{"formula": "WC", "sg": "P6̄m2, #187", "case": "Ag diffusion via vacancies, on W's site, paired with a vacancy of W", "xc": "optB86b-vdW on r2SCAN geometries", "remark": "not checked against measurements; activation energies built on it missed their lab check", "activation energy for migration within the (001) plane [eV]": 3.90, "upper limit on the migration energy for diffusion in all three dimensions [eV]": 4.40, "energy of the highest solute–vacancy exchange transition state above the lowest-energy solute–vacancy pair [eV]": 2.64}